First-principles data

At the LAK on r²SCAN geometries level, an In atom (bonded to 4 O; to 5 O without the defect; 2.30 Å from the defect) at an O vacancy (charge 0; the missing O was bonded to 4 In; nearest metals In at 1.9 Å, In at 2.1 Å, In at 2.3 Å, In at 2.8 Å and In at 3.9 Å) in amorphous In2O3 (remark: such values missed their lab check, which had only other elements; a learned potential made the glass; the structure isn't a minimum in HSE06; it may ionize in a larger cell) shows a quadrupole coupling C_Q of ¹¹⁵In of -222 MHz.

At the rev-vdW-DF2 level, CCHCH₂CHCCHCH₂CO on Pt(111) (remark: this method missed its lab check) shows a formation energy (against CH4(g), H2O(g) and H2(g)) of 7.43 eV.

According to r²SCAN, one impact of a neutral 25 eV H atom on amorphous SiO2 with 1.4 free OH per nm² (incident along the normal, on a line that passes 0.34 Å from O 0.6 Å below the top and 1.46 Å from Si 1.2 Å below the top, slab at 0 K, at the moment of the greatest force on the projectile) (remark: not checked against measurements; one trajectory, not a mean; a learned potential made the glass) has a potential energy (relative to the slab at rest and the projectile far away) of 15.07 eV.

At the r²SCAN level, a Be interstitial defect in theta-Al₂O₃ (ground-state configuration along the migration path) (remark: a rival form or path lies close; not checked against measurements) shows a lowest principal value of the elastic dipole (positive if it expands the crystal) (charge +2, Fermi level at the valence band top) of -0.4 eV, a middle principal value of the elastic dipole (positive if it expands the crystal) (charge +2, Fermi level at the valence band top) of 6.0 eV and a highest principal value of the elastic dipole (positive if it expands the crystal) (charge +2, Fermi level at the valence band top) of 13.0 eV.